Calculated properties

formula	symmetry	system	method	remark	result
Ta3Nb5	Im-3m	-	SOGGA	-	density of electronic states g(E) within roughly 0.4 eV on either side of the Fermi level 1.366 states/eV per atom
LiScTi2O6	Pmc2_1	lead-on-lithium substitution, 1-in-4 replacement	r2SCAN meta-GGA	-	total spin magnetic moment of the cell 1 Bohr magnetons; maximum local spin moment 0.132 Bohr magnetons
TiCu9	C2/m	-	DFT (PBEsol)	-	V/N 11.8 Å³ per atom
InAl2GaBP5	Cm	-	HSE06 hybrid DFT	doubtful: it includes the strain energy of another functional's geometry	mixing enthalpy with respect to R3m InGa3BP5 and R3m InAl3BP5 2.657 meV atom⁻¹
BaSrSn2N4	I-4	-	AM05	-	ΔHf -0.32 eV per atom
In4Se3S	-	nanosheet	PBE0@PBE	doubtful	E_vac − E_CBM 3.83 eV
Ag7Cu2	C2/m	(100) surface, 4.3 Å film	HSE12s	doubtful	density of electronic states g(E) within roughly 0.2 eV on either side of the Fermi level 0.299 states/eV per atom
YFe2GeP	I4mm	-	r2SCAN meta-GGA	-	minimum optical phonon frequency ω_min at the Γ point (imaginary modes negative) 160.9 1/cm
RbK2BiI6	R3	cesium-on-potassium substitution (site 1 of 2), 1-in-8 replacement	HSE06 hybrid DFT	doubtful: it includes the strain energy of another functional's geometry	energy of substitution -0.10 eV
CuCoSnS4	Imma	iron-on-cobalt substitution, 1-in-4 replacement	DFT (PBEsol)	-	energy of substitution 0.14 eV
Mg8LaSb6	R-3	-	HSE06 hybrid DFT	doubtful: it includes the strain energy of another functional's geometry	ΔHf -0.59 eV per atom
RuRhNi2	I-4m2	(100)-oriented surface, 7.2 Å thin film	r²SCAN+rVV10	-	surface energy γ 3.23 J m⁻²